DFT results

## ordered Mg₀.₂₅Zn₀.₇₅Se (P-43m), Ta on the Zn site, atomically ordered alloy
r²SCAN results
distance from the Ta atom to its nearest neighbour, Se (charge +1): 2.54 Å
displacement of the Ta atom from the lattice site (charge +1): 0.01 Å